When Ni2Te3 (R-3m) is calculated with r²SCAN+rVV10, the vertical distance between the top and bottom atoms of a layer is 6.23 Å, the strain ε of the layer when freed from the bulk is -4.2 %, the d_interlayer (bulk) is 8.50 Å and the minimum interlayer atom–atom distance is 3.49 Å.
When the (0001) surface of MoNiP2 (P63/mmc) (ending in half a plane of Ni over P) is calculated with DFT (r2SCAN), the workfunction is 4.59 eV.
When F on O's site next to interstitial O in alpha-Al2O3 (R-3c) is calculated with hybrid DFT (HSE06) (remark: F_O–O_i(-1) has rearranged away from the named sites), the total magnetic moment in charge state -1 is 0 Bohr magnetons.
We ran DFT (r2SCAN) on tetragonal ZnCu2Sr2O2S2 (101) (#139) (top layer S, then Cu, from the bulk band edges) and found that its E_vac − E_VBM is 3.76 eV.
We ran DFT (r2SCAN) on C on O's site next to Ti on Zr's site in monoclinic ZrO2 (P21/c) (remark: some electrons of C_O–Ti_Zr(-3) may be the host's own) and found that its pairing energy for C_O^{-2} + Ti_Zr^{-1} ⇌ (C_O-Ti_Zr)^{-3} (isolated defects minus complex) is -0.43 eV.
We ran r²SCAN+rVV10 on tetragonal Mg2BaSb2 (103) (#139) (top layer Mg, then Sb, from the bulk band edges) and found that its E_vac − E_VBM is 3.81 eV.
We ran DFT (r2SCAN) on selenium dissolved at low concentration in cubic dititanium carbide (remark: it replaces C) and found that its solution enthalpy at the solid solubility limit is 2.42 eV and its volume change is 11.8 Å³ per solute atom.
When barytocalcite Ba0.5Ca0.5CO3 (10-1) (top layer O, then BaCO, from the bulk band edges) is calculated with hybrid DFT (HSE06), the E_vac − E_VBM is 6.71 eV.
When orthorhombic ordered HgTe0.75Se0.25 (110) (#31) (top layer HgTe, then HgTe and HgTe) is calculated with r²SCAN+rVV10, the outward displacement of the outermost Hg atoms relative to the slab centre is -0.69 Å and the outward displacement of the outermost Te atoms relative to the slab centre is 0.17 Å.
When Ge vacancy in MgGeP2 (I-42d) (in the growth that favours it most) is calculated with r²SCAN with HSE06 band edges (remark: further charges may be stable), the defect formation energy E^f for a mid-gap Fermi level is 2.11 eV.
We ran DFT (r2SCAN) on a randomly mixed alloy of LuAs0.75V0.25O4 (#141) and found that its average nearest-neighbor distance d(V–O) is 1.71 Å and its average nearest-neighbor distance d(As–O) is 1.69 Å.
When monoclinic Zr8C2N3 (001) (#12) (top layer half a layer of N, then Zr) is calculated with DFT (r2SCAN), the surface energy is 2.21 J m⁻².
When a silver-on-cadmium antisite in tetragonal CdCuAgSiTe4 (#82) is calculated with hybrid DFT (HSE06), the acceptor level (0/-1) above Ev is 0.04 eV and the acceptor level (0/-1) below Ec is 1.13 eV.
When the (210) surface of Mg2NiRh5B2 (P4/mbm) (ending in Mg over 2 Rh (out of NiRh3) and Mg) is calculated with DFT (r2SCAN), the workfunction is 4.29 eV.
When orthorhombic Mn3Sr4O10 (010) (#64) (top layer O, then Sr and Mn) is calculated with r²SCAN+U, the mean tensile surface stress (τ11 + τ22)/2 is 1.1 N/m.
We ran r²SCAN with HSE06 band edges on a silver vacancy in monoclinic ordered AgTe0.5S1.5 (#9) (Wyck. 4a, frac. coords. 0.0 0.28 0.46) (remark: further charges may be stable) and found that its transition level (+1/-1) above Ev is 0.29 eV and its transition level (+1/-1) below Ec is 1.98 eV.
We ran DFT (r2SCAN) on the (001) surface of alpha-cristobalite SiO2 (P41212) (ending in O over Si) and found that its outward displacement of the outermost O atoms relative to the slab centre is -0.61 Å.
When a sulfur vacancy in rhombohedral ErNaS2 (#166) is calculated with r²SCAN with HSE06 band edges (remark: further charges may be stable), the 0–0 transition energy for hole capture starting from charge state +1 is 1.93 eV, the relaxation energy for hole capture in charge state +1 is 0.83 eV, the mean phonon energy Eph for capture of a hole by the +1 charge state is 22 meV, the lower limit on the Huang–Rhys factor for hole capture by a center of charge +1 is 37.4, the classical hole capture barrier (q = +1) is 0.37 eV and the luminescence band maximum for radiative capture of a hole by the defect with charge +1 is 1.10 eV.
We ran r²SCAN with HSE06 band edges on F on O's site in Bi3(TeO6)(BO3) (P63) (site 6c at 0.21 0.75 0.34) and found that its 300 K emission peak width (FWHM) for capture of a VBM hole by the -1 charge state is 0.66 eV.
We ran hybrid DFT (HSE06) on monoclinic KYbB4H16 (110) (#15) (top layer half a layer of K, then 4 H, from the bulk band edges) and found that its electron affinity (EA) is 3.88 eV.
When the (100) surface of Ru2AlSn (Fm-3m) (ending in half a plane of AlSn over 2 Ru) is calculated with DFT (r2SCAN), the surface energy is 2.47 J m⁻².
When the (110) surface of Sc2Ni (Fd-3m) (ending in half a plane of Ni over Sc3Ni2) is calculated with DFT (r2SCAN), the workfunction is 3.36 eV.
We ran r²SCAN+rVV10 with HSE06 band edges on a native sulfur interstitial in rhombohedral DyKS2 (#166) (remark: 4f levels left out) and found that its double donor level (+2/+1) above Ev is 0.38 eV, its double donor level (+2/+1) below Ec is 2.84 eV, its donor level (+1/0) above Ev is 0.46 eV, its donor level (+1/0) below Ec is 2.76 eV, its transition level (0/-2) above Ev is 3.05 eV and its transition level (0/-2) below Ec is 0.16 eV.
We ran r²SCAN with HSE06 band edges on a phosphorus dopant on a tin site in rutile tin dioxide (growth conditions most conducive to defect formation) (remark: further charges may be stable) and found that its defect formation energy E^f for a mid-gap Fermi level is 1.77 eV.